Computed values

Crystal, Case, Functional, Remark, ΔBE(C 1s) vs. C bonded to 3 H and 1 N in HfCp(NMe2)3(g) [eV]
amorphous SiO2 with 4.1 Si-CH3 per nm², "C atom (in a molecule with no bond to the surface; bonded to 3 H and N; one of 6 alike) of intact adsorbed HfCp(NMe2)3, coverage 0.69 per nm²", HSE06 ΔSCF on r²SCAN+rVV10 geometries, "not checked against measurements; one small patch, and a learned potential made the glass", -1.02